crystal  symmetry  case  functional  remark  result
2H-MoS2  P63/mmc  Cl on S's site next to P on S's site, 2H polytype, at the measured lattice, charge 0, atom: Cl with 3 Mo at 2.46 Å, part of the defect  PBEsol ΔSCF on r2SCAN geometries  such values missed their lab check, which had only other elements  Cl 2p binding energy minus that of chlorine substituting for sulfur in charge state +1 -0.40 eV
amorphous mixed oxide of indium, gallium and zinc in the atomic proportions 2:1:3  -  O atom (bonded to 2 In and 2 Zn at 1.94 to 2.28 Å), quenched structure 4, no defects  LAK on r2SCAN geometries  such values missed their lab check; a learned potential made the glass  ¹⁷O QCC (C_Q) 2.10 MHz
a shorted capacitor of polar (Pca21) ZrO2 (001) between Pt(110) electrodes  -  8 cation planes thick, fcc Pt strained to fit the film, abrupt single-domain model, polarization counted from cubic fluorite, polarized from bottom to top, with one O moved from the film's outermost layer into the electrode at the bottom interface, one per 80 Å², neutral cell, planes counted from the interface that the polarization points away from  r2SCAN+rVV10  not checked against measurements; the electrode is strained by up to 5.3%; an electrode reconstructed; the defect may be spread over several sites  energy shift of the bands in cation layer 1 upon defect formation (E$_{F}$ set to zero) -0.02 eV; energy shift of the bands in cation layer 2 upon defect formation (E$_{F}$ set to zero) -0.05 eV; energy shift of the bands in cation layer 3 upon defect formation (E$_{F}$ set to zero) -0.05 eV; energy shift of the bands in cation layer 4 upon defect formation (E$_{F}$ set to zero) -0.04 eV; energy shift of the bands in cation layer 5 upon defect formation (E$_{F}$ set to zero) -0.04 eV; energy shift of the bands in cation layer 6 upon defect formation (E$_{F}$ set to zero) -0.03 eV
amorphous In-Zn oxide (In:Zn = 1:5)  -  O atom (bonded to 1 In and 3 Zn; to 2 In and 2 Zn without the defect; 1.85 Å from the defect) at interstitial H (charge -1; as a hydroxyl; nearest metals Zn at 2.3 Å, Zn at 2.5 Å, Zn at 2.5 Å, Zn at 2.5 Å and In at 2.8 Å)  LAK on r2SCAN geometries  such values missed their lab check; a learned potential made the glass; it may ionize in a larger cell; metals trap two of the electrons, and in HSE06 such forms are almost never as stable as charge +1; includes a lasting rearrangement of the glass  ¹⁷O QCC (C_Q) 2.66 MHz
gaseous GeHBr2  -  name: dibromogermyl radical  G0W0@ωB97X-D3(BJ)//ωB97X-D3(BJ)  not checked against measurements  vertical ionization energy from occupied level 1 (counted from the HOMO, degenerate levels as one) 9.1 eV; vertical ionization energy from occupied level 2 (counted from the HOMO, degenerate levels as one) 10.9 eV; vertical ionization energy from occupied level 3 (counted from the HOMO, degenerate levels as one) 11.2 eV; vertical ionization energy from occupied level 4 (counted from the HOMO, degenerate levels as one) 11.6 eV; vertical ionization energy from occupied level 5 (counted from the HOMO, degenerate levels as one) 12.0 eV; vertical ionization energy from occupied level 6 (counted from the HOMO, degenerate levels as one) 12.7 eV
substitutionally In-doped MgZnO$_{2}$ (Pmc21, 6.25% of Zn sites, 1.3×10²¹ cm⁻³)  -  ordered alloy, neutral dopants in a periodic supercell, undoped r2SCAN lattice parameters, without SOC  TASK on r2SCAN geometries  the same calculation in HSE06 missed its lab check  electron optical effective mass along a from the rigid bands of the pristine host at equal carrier density 0.502 m₀; b-axis optical mass m*$_{opt}$ (undoped host, rigid bands, same electron concentration) 0.531 m₀; optical effective mass along the c axis (undoped host, rigid bands, same electron concentration) 0.513 m₀
polar orthorhombic (Pca21) ZrO2 with Lu on 6.25% of the cation sites and compensating vacancies on 1.56% of the O sites  -  (001) film at +2% biaxial strain, one quasi-random Zr30Lu2O63 cell, uniform polarization reversal with the polar and spacer layers swapping roles  HSE06 on r2SCAN+rVV10 geometries  not checked against measurements; the path passes a structure below both polar states; may be too low, as this method's own top may lie elsewhere  polarisation switching barrier 6.0 meV per formula unit
tantalum monoarsenide  I4$_{1}$md  suspended (001)-oriented film, 4.1 nm in thickness,, 28 atomic layers thick, inequivalent surfaces, Ta termination on top  RPBE on rescaled r2SCAN geometries  not checked against measurements; the relaxation wasn't fully converged  energy per atom relative to the bulk crystal at 0 K 0.103 eV per atom; effective surface energy γ$_{eff}$ at 0 K (excess energy per nominal area) 1.91 J m⁻²
hydroxylated (0001) surface of α-Al$_{2}$O$_{3}$ at a bridging OH coverage of 15.3 nm⁻²  -  band of the O-H stretch of weakly hydrogen-bonded OH bonded to two Al (the 2nd highest in wavenumber of 3 such; 2 modes per cell) at the reacting site after the step Ru(dmbd)(CO)3 → Ru(dmbd)(CO)2* + CO (dmbd = 2,3-dimethylbutadiene), A$_{cell}$ = 1.4 nm²  rev-vdW-DF2  the product may have lower forms  average bond length for the stretching mode 0.972 angstrom
CH$_{2}$C(OH)CHCO/Rh(100)  -  -  rev-vdW-DF2  this method missed its lab check on binding energies  ΔG of adsorption at 200 °C and a pressure of 10 Pa, harmonic adsorbate model -1.95 eV; ΔG of adsorption at 300 °C and a pressure of 10 Pa, harmonic adsorbate model -1.63 eV; ΔG of adsorption at 400 °C and a pressure of 10 Pa, harmonic adsorbate model -1.31 eV
Si(100)-(2×1), with one Br on each dimer atom  -  etch step (*Si)2(*SiBr)SiBr + HF(g) → (*Si)2SiBrF + *SiHBr (HF breaking the Si-Si dimer bond), 1.18 nm² cell  transition-state theory on r2SCAN+rVV10  this method missed its lab check on barriers  log10 of the reaction rate per free site in s⁻¹ from the gas phase at 1 Torr and 25 °C -24.7; log10 of the reaction rate per free site in s⁻¹ from the gas phase at 1 Torr and 250 °C -12.8; log10 of the reaction rate per free site in s⁻¹ from the gas phase at 1 Torr and 600 °C -6.4; base-10 logarithm of the first-order rate constant in s⁻¹ for reaction of the adsorbed reactant at 25 °C -18.6; base-10 logarithm of the first-order rate constant in s⁻¹ for reaction of the adsorbed reactant at 250 °C -5.1
Si2N2O  Cmc21  F on O's site next to F on O's site, charge -1, spin 1/2, about Cs symmetry, nucleus: Si with 3 N at 1.77 to 1.80 Å and 2 F at 1.89 to 1.91 Å, with the most spin, mean of 2 alike  PBEsol on HSE06 geometries  this charge is never the stable one; the isotropic part lacks core polarization  ²⁹Si a$_{iso}$ -282 MHz; silicon-29 dipolar hyperfine coupling constant (A∥ − A$_{iso}$)/2 -22.4 MHz
ScAl  Pm$\bar{3}$m  Mn dissolved, chemical-potential range limited by precipitation of the pure elements or by vacancies forming spontaneously, without other compounds as competing phases  DFT (r2SCAN)  this method missed its lab check; this route is in doubt  equilibrium activation energy for diffusion by the Sc vacancy mechanism, relative to its most stable site (Sc-rich limit) 3.84 eV; Sc-rich equilibrium activation enthalpy of diffusion via V_Al, with its most stable site as the zero of energy 3.23 eV; Al-rich equilibrium activation enthalpy of diffusion via V_Sc, with its most stable site as the zero of energy 1.84 eV; equilibrium activation energy for diffusion by the Al vacancy mechanism, relative to its most stable site (Al-rich limit) 5.17 eV
magnesium substituted for silicon at the coincidence interface between silicon-terminated CoSi$_{2}$(111) and beta-Si$_{3}$N$_{4}$(0001)  -  interfacial solute density of one atom per 0.49 nm², 4:1 surface cells in coincidence at 0°, Si$_{3}$N$_{4}$ side strained by -1.2% and -1.2%  RPBE  not checked against measurements; an idealized interface, with no sites tried inside the Si3N4; depends on the coverage, as the cell is narrow  minimum segregation energy over all sites, relative to a substitutional site in bulk CoSi$_{2}$ (negative if bound) -0.45 eV
baddeleyite-type hafnium(IV) oxide  -  P atom occupying an O lattice site (P$_\text{O}$), O_3c site, defect charge +1, P relaxed to an interstitial-like position next to the vacated site, without scattering by free carriers, averaged over x, y and z  HSE06 (partly with r2SCAN force constants) + T-matrix and Boltzmann transport  the same calculation in r2SCAN missed its lab check on dopants that give free carriers; the defect's scattering is probably a little low; the host's anharmonic force constants fit less well than usual  lattice contribution to the thermal conductivity at 300 K with 1 × 10¹⁷ defects per cm³ 13.1 W/m·K; lattice thermal conductivity at 300 K for a defect concentration of 1 × 10¹⁸ cm⁻³ 13.0 W/m·K; κ$_{L}$ at 300 K with 1 × 10¹⁹ defects/cm³ 12.6 W/m·K; lattice heat conductivity for 1 × 10²⁰ defects per cubic centimetre at 300 K 10.1 W/m·K; lattice thermal conductivity at 300 K for a defect concentration of 1 × 10²¹ cm⁻³ 5.18 W/m·K
AlHCl* → AlCl* + H* on Al/Ru-terminated RuAl(110)  -  -  rev-vdW-DF2  this method puts whole depositions too far uphill  reaction energy at infinite separation of the adsorbed species 0.06 eV
F interstitial in an amorphous In-Zn mixed oxide (In:Zn = 1:1 by moles of metal)  -  averaged across sites  DD-PBE0 + transition-state theory with r2SCAN prefactors  a learned potential made the glass; not checked against measurements; a lower hop is often missed; one hop doesn't show how mobile it is; leaves out hops that are too fast for the theory, which lowers the mean  log10 Γ for the lowest-barrier hop of F to another site, Γ in s⁻¹, q = -1, 100 °C -1.6; log10 Γ for the lowest-barrier hop of F to another site, Γ in s⁻¹, q = -1, 250 °C 2.5; log10 Γ for the lowest-barrier hop of F to another site, Γ in s⁻¹, q = -1, 400 °C 4.7
Re on Ta's site in amorphous Ta50Si20N30  -  mean over sites  PBEsol on r2SCAN geometries  not checked against measurements; a learned potential made the glass; only 2 sites gave a value; sites were chosen for an easy hop of the host's atom  E$_{bind}$ to an adjacent Ta vacancy (> 0 for attraction) -0.19 eV; E$_{a}$(vacancy hop) − E$_{a}$(Ta self-hop), from barrier difference minus vacancy binding -0.19 eV
monoclinic HfO2(010) between TiN(001) electrodes  -  O atom (bonded to 3 Hf at 2.02 to 2.26 Å; 2.4 Å from the defect's centre; 4.5 Å into the monoclinic HfO2(010) from the electrode's outer plane) at an O vacancy (4.4 Å into the monoclinic HfO2(010) from the electrode's outer plane) in a stack  PBEsol ΔSCF on r2SCAN geometries  atoms' shifts narrowly missed their lab check; one small model of the interface; the stack has a lower, rebuilt form  O 1s CLS vs. the same atom with the defect absent 0.34 eV; O 1s binding-energy shift excluding final-state screening, vs. the same atom with no defect 0.39 eV; final-state component of the O 1s CLS vs. the same atom in the defect-free cell -0.05 eV
AlN(0001), with NH2 on three in four of the top Al atoms and NH3 on the rest, then modified (NH2 replaced by Cl: 1.0 per nm²)  -  recoil ejection of Cl from the surface, 6.736 eV Cl recoil perpendicular to and away from the surface, site 0.22 Å below the outermost atom, 1 Cl–Al surface bond, cell area 1.00 nm², 0 K, one run  r2SCAN molecular dynamics  -  local magnetic moment in the atomic spheres of the Cl at 68.78 fs 0.00 Bohr magnetons
4H-SiC  P63mc  Sc on Si's site next to Sc on Si's site, 4H polytype, charge -1, spin 1/2, on the quasi-cubic site of Si and the quasi-cubic site of Si, about C1 symmetry, nucleus: Si with 4 C at 1.81 to 1.89 Å, 1.81 Å from the atom with the most spin, mean of 2 alike  r2SCAN on HSE06 geometries  the isotropic part lacks core polarization  ²⁹Si a$_{iso}$ 25.5 MHz; silicon-29 dipolar hyperfine coupling constant (A∥ − A$_{iso}$)/2 0.47 MHz
hexagonal La$_{2}$O$_{3}$(0001) hydroxylated to 10.0 OH/nm²  -  reaction O-AlEt2* + H2O → O-AlEt(OH)* + C2H6 (co-reactant's ligand exchange; following O-H* + AlEt3 → O-AlEt2* + C2H6; the grafted Al is bonded to one O and one OH of the surface), lateral cell area of 1.20 nm²  r2SCAN+rVV10  the saddle covers only a later part of the step  change in activation energy on including ZPE, with the adsorbed state as the initial state -0.07 eV; difference in zero-point energy between the transition state and the separated reactants 0.04 eV
single bismuth adatom at an A-type step, with its square microfacet, on Cu(111)  -  -  r2SCAN+rVV10  -  distance to the nearest Cu atom at the step's foot 2.68 angstrom; Bader charge at the foot of the step 0.11 e; absolute Hirshfeld spin moment at the foot of the step 0.00 Bohr magnetons
sigma-5 (210)[001] symmetric tilt grain boundary in fcc Ag with H impurity  -  solute coverage of one atom per 0.75 nm²  DFT (r2SCAN)  this method missed its lab check  segregation energy at the most stable site, relative to an interstitial site in bulk Ag (negative = favorable segregation) -0.14 eV
second transition state in the aqueous cleavage of the Si-O bond of Si(OH)3-OC(O)CH3 (a cluster model of deposited SiO2) by water (helped by H3PO4)  -  3 further explicit waters, etchant at 1 mol/L, associative path; at this point: H transfer  ωB97M-V/SMD//B3LYP-D4  -  bond order (Wiberg) of the Si–O linkage to the departing fragment 0.45; q$_{IAO}$(central Si) 1.88 e; intrinsic atomic orbital (IAO) charge of the departing oxygen -0.64 e
amorphous In-Ga-Zn oxide (In:Ga:Zn = 3:2:1)  -  O atom (bonded to 3 In; to 2 In and 1 Ga without the defect; 2.26 Å from the defect) at interstitial H (charge -1; as H on metal; nearest metals Ga at 1.5 Å, In at 2.3 Å, Ga at 3.4 Å, Ga at 3.7 Å and Zn at 3.8 Å)  HSE06 on r2SCAN geometries  such values missed their lab check; a learned potential made the glass; usually not the lowest form at this charge; includes a lasting rearrangement of the glass  ¹⁷O QCC (C_Q) 5.86 MHz
beta-gallium sesquioxide  -  Li–H defect pair (Li$_\text{Ga}$–H$_\text{i}$), charge +1, spin 1, on the Ga site with 4 O at a mean 1.84 Å, about Cs symmetry, nucleus: Ga with 6 O at 1.93 to 2.07 Å, 2.0 Å from the atom with the most spin, mean of 2 alike  DD-PBE0 on HSE06 geometries  -  ⁶⁹Ga quadrupole coupling constant 11.1 MHz; N↑ − N↓ in the atom's Voronoi cell -0.006 electrons
cleavage of the Si–As bond between SiF$_{3}$ and AsH$_{2}$ by HF$_{2}$⁻ (aq), cluster model of arsenic-doped Si  -  1 M etchant, 3 more waters treated explicitly, associative channel  ωB97M-V/SMD//B3LYP-D4  this method missed its lab check; rough, as its top isn't a saddle  gas-phase electronic energy component of the Gibbs free energy of activation at 25 °C -24.0 kJ/mol; continuum solvation correction ΔΔG_solv to the free-energy barrier at 25 °C 4.4 kJ/mol; ZPE correction to the activation free energy at 25 °C 3.5 kJ/mol; thermal contribution to the activation enthalpy (excluding zero-point energy) at 25 °C 2.4 kJ/mol; activation entropy term −TΔS‡ at 25 °C 46.0 kJ/mol
TaN  P-62m  Mg migration by the interstitial mechanism  RPBE on r2SCAN geometries  not checked against measurements; may not be converged with the cell's size  formation energy of the highest transition state for Mg migration, referenced to bulk Mg 10.23 eV
Se-site-doped 2H-WSe$_{2}$ (P63/mmc) with an atomic ratio Cl/(Se + Cl) of 1% (3.2×10²⁰ cm⁻³)  -  bulk layered structure, periodically repeated neutral impurities, r2SCAN+rVV10 lattice of the pure host, spin-orbit coupling not included  TASK on r2SCAN+rVV10 geometries  not checked against measurements  Cl-projected weight of the conduction-band edge 1.7 %; energy of the minority-spin conduction band edge relative to the majority-spin edge 0.023 eV
bond-breaking step CH$_{3}$CH$_{2}$I* → CH$_{3}$CHI* + hydrogen adatom on iridium (111) with a preadsorbed CH$_{2}$CHCH$_{2}$ density of 2.9 nm⁻²  -  lateral cell area: 1.03 nm²  optB88-vdW//rev-vdW-DF2  the same calculation in rev-vdW-DF2 missed its lab check on clean surfaces' barriers; the layer rearranges into a higher form than its reference, and a lower one may exist  transition-state energy relative to the adsorbed reactant 1.11 eV; reverse reaction barrier with respect to separately adsorbed products 1.14 eV; transition-state destabilization relative to the clean surface, both energies referenced to the gas (positive = less stable) 0.61 eV
SiH3N(CH3)2 adsorbed on Si-terminated tetragonal MoSi2(112) precovered with 3.6 (Cp) per nm²  -  lateral cell area: 1.65 nm²  rev-vdW-DF2  the search may have missed a lower arrangement of the layer  Bader net charge Q$_{ads}$ 0.00 e; change in work function due to adsorption 0.06 eV; highest unscaled harmonic adsorbate frequency ω$_{max}$ 3006 cm^-1